## RbKC2O2 [Cmcm, orthorhombic], +3% uniaxial strain along [010]
DD-r²SCANH results
calculated direct band gap: 5.107 eV

## CaAsO3 [R-3]
SevenNet-l3i5+D3(BJ) (machine-learned potential) results
remark: without LO-TO splitting
top zone-centre optical mode: 689 cm-1

## Fe2PtMnNi4 [P4/mmm, tetragonal]
hybrid DFT (HSE06) results
calculated E_gap: 0.0 eV

## Ti2Sb [P63/mmc, hexagonal]
MACE-MPA-0 (machine-learned potential) results
elastic tensor component C44: 19.73 GPa
Poisson's ratio (Hill): 0.354
longitudinal wave velocity of the polycrystalline aggregate: 5.229 km/s
polycrystalline transverse sound velocity: 2.486 km/s
Debye temperature derived from elastic moduli: 317.6 K